compound	space group	case	observed	functional	remark	result
B1 gadolinium arsenide	-	-	formation enthalpy -74.4 kcal/mol, or -1.61 eV/atom (NaCl structure)	GGA-PBEsol	-	formation energy -1.56 eV per atom
GeBiInTe$_4$	-	atomically thin sheet	-	HSE	-	computed smallest direct gap 1.045 eV
Ca2TiVO6	P4/mmm	at 6 GPa	-	HSE	doubtful	magnetic moment 0.10 μB per atom
Zr4Pb4C5Ge3	P3m1	-	-	LDA	doubtful: it includes the strain energy of another functional's geometry	formation energy 0.65 eV per atom